Computed values

According to PBE, Bi2Pb2O5 in #14 has a formation energy per atom of -1.09 eV atom⁻¹. According to RPBE, GaAlN2 in P3m1 has a formation energy per atom of -0.71 eV atom⁻¹.